Within ωB97X-D3(BJ), gaseous SbCl2(NEt2) (name: dichloro(diethylamido)antimony) is found to have a Hirshfeld charge on the Sb atom of 0.47 e, a Hirshfeld charge on each Cl atom of -0.19 e and a Hirshfeld charge on the diethylamido ligand of -0.07 e.